{"compound": "ScNi2Ge", "space_group": "P63/mmc, No. 194", "method": "r²SCAN", "D(EF) [per eV per atom]": 0.51}
{"compound": "MgIrZn", "space_group": "Imma", "method": "r²SCAN", "D(EF) [per eV per atom]": 0.44}
{"compound": "NdPdZn", "space_group": "P-62m, No. 189", "method": "r²SCAN", "D(EF) [per eV per atom]": 0.63}
{"compound": "V2Pd6Zn", "space_group": "Fmmm", "method": "r²SCAN", "D(EF) [per eV per atom]": 0.70}
{"compound": "CaRh3SnSi", "space_group": "P-6m2", "method": "r²SCAN", "D(EF) [per eV per atom]": 0.31}
{"compound": "ZrPt2Cu", "space_group": "Pmmn", "method": "r²SCAN", "D(EF) [per eV per atom]": 0.35}
{"compound": "Sr2Rh3Pt", "space_group": "R-3m, No. 166", "method": "r²SCAN", "D(EF) [per eV per atom]": 0.76}
{"compound": "ErFe6Sn6", "space_group": "Cmcm, No. 63", "method": "r²SCAN", "D(EF) [per eV per atom]": 0.39}
{"compound": "TmAu2", "space_group": "I4/mmm, No. 139", "method": "r²SCAN", "D(EF) [per eV per atom]": 0.32}
{"compound": "ordered Mg3In0.8Al0.2", "space_group": "P4/mmm, No. 123", "method": "r²SCAN", "D(EF) [per eV per atom]": 0.39}
{"compound": "TaNb14Zn", "space_group": "P4/mmm, No. 123", "method": "r²SCAN", "D(EF) [per eV per atom]": 1.11}
{"compound": "K3In2Bi2", "space_group": "Immm", "method": "r2SCAN+rVV10", "D(EF) [per eV per atom]": 0.23}